Simulation summary

TiSi3O8 [No. 10] by r²SCAN => cell volume per atom 8 Å³/atom
Rb4KNaAs2 [No. 187] by PET-OMAD-S (machine-learned potential) => cell volume per atom 37 Å³/atom